DFT results

Within r2SCAN+rVV10, one N2 molecule on free-standing graphene with a divacancy (remark: r2SCAN+rVV10 missed its lab check on the few such cases measured; bonds of the sheet break open; one such state, which may not be the lowest) is found to have an energy of the chemisorbed state relative to the free gas molecule of -5.15 eV.